Q: What does PBE give for In$_{3}$Hg$_{5}$O$_{4}$ (C2/m) (external pressure of 5 GPa)?
A: The mean atomic volume is 18.6 A^3/atom.

Q: What does PBEsol give for TaTi2C2Si (P3m1) (+4.5% shear strain between [1-100] and [11-20])?
A: The strain energy E$_{s}$ is 9.200 meV/atom and the shear stress is 5.587 GPa.

Measurements on Rb3Sb (cubic) at ambient pressure find a density of 3.64 g/cm³ (X-ray density).
Q: What does LDA give for Rb3Sb (Fm-3m) (at 2 GPa)?
A: The a-axis lattice constant is 8.231 Å, the crystal density is 4.504 g cm⁻³, the average nearest-neighbour interatomic distance is 3.564 Å and the Rb-site bond length averaged over the 8 nearest neighbours is 3.564 Å.

Task: estimate the PBE result for Li$_{2}$HfWO$_{6}$ (R3) (+1.5% [0001]/[1$\bar{1}$00] shear strain).
Answer: hole eff. mass (directional harmonic avg.) 2.381 m_e, strain energy E$_{s}$ 0.675 meV/atom and shear stress 1.315 GPa